Calculated properties

B1 Bi1 O3 [No. 167] by r2SCAN+rVV10 -> bulk elastic modulus 136 GPa
Ir2TiAl [I4/mmm] by DFT (r2SCAN) (remark: the magnetic order is undecided) -> net magnetization 0.20 μB per atom
Ac2 Cu1 Sb1 Se3 Te2 [No. 62] by DFT (r2SCAN) -> volume 28.9 Å³/atom
Ga2 Ge2 Ir2 Os1 Zn1 [No. 34] by DFT (r2SCAN) -> bulk elastic modulus 187 GPa